Within PBEsol+DMFT, orthorhombic FeCo₃Ni₄ (Immm, orthorhombic) (ε_biax = -0.8% in the (100) plane) is found to have a largest lasting magnetic moment of any d shell in the paramagnetic regime of 2.203 Bohr magnetons and a highest instantaneous on-site magnetic moment of the d electrons of 2.576 Bohr magnetons. Within PBEsol+DMFT, rhombohedral Rb₃NbSe₃Te (R3m, rhombohedral) is found to have a largest lasting magnetic moment of any d shell in the paramagnetic regime of 0.051 Bohr magnetons and a highest instantaneous on-site magnetic moment of the d electrons of 1.671 Bohr magnetons. orthorhombic Co₃Ga (Immm, orthorhombic) was studied in PBEsol+DMFT, where its largest lasting magnetic moment of any d shell in the paramagnetic regime equals 0.975 Bohr magnetons, its highest instantaneous on-site magnetic moment of the d electrons equals 1.627 Bohr magnetons and its QP mass enhancement equals 2.914. cubic RhNiAl₂ (Fm3̄m, cubic) was studied in PBEsol+DMFT, where its largest lasting magnetic moment of any d shell in the paramagnetic regime equals 0.099 Bohr magnetons, its highest instantaneous on-site magnetic moment of the d electrons equals 1.087 Bohr magnetons and its QP mass enhancement equals 1.184. Within PBEsol+DMFT, orthorhombic CoRh₂Se₂O₂ (Imma, orthorhombic) is found to have a largest lasting magnetic moment of any d shell in the paramagnetic regime of 1.242 Bohr magnetons, a highest instantaneous on-site magnetic moment of the d electrons of 1.767 Bohr magnetons and a QP mass enhancement of 2.672. Within PBEsol+DMFT, hexagonal Ti₄GaC₂O (P6̄m2, hexagonal) is found to have a largest lasting magnetic moment of any d shell in the paramagnetic regime of 0.076 Bohr magnetons, a highest instantaneous on-site magnetic moment of the d electrons of 1.556 Bohr magnetons and a QP mass enhancement of 1.148. tetragonal Hf₅Mn₄Ru (P4/mmm, tetragonal) was studied in PBEsol+DMFT, where its largest lasting magnetic moment of any d shell in the paramagnetic regime equals 0.738 Bohr magnetons, its highest instantaneous on-site magnetic moment of the d electrons equals 2.016 Bohr magnetons and its QP mass enhancement equals 1.542. Within PBEsol+DMFT, rhombohedral MnRu₂Ga (R3̄m, rhombohedral) (ε_biax = +0.75% in the (101̄0) plane) is found to have a largest lasting magnetic moment of any d shell in the paramagnetic regime of 2.871 Bohr magnetons and a highest instantaneous on-site magnetic moment of the d electrons of 3.190 Bohr magnetons.